- c-Si, pair made of substitutional arsenic and substitutional nitrogen, trigonal C_3v center, charge q = 0: r2SCAN N–Si separation averaged over 3 neighbours of the defect's nitrogen atom (64-site supercell, single-k-point sampling) 1.837 angstrom, net spin magnetic moment 0 Bohr magnetons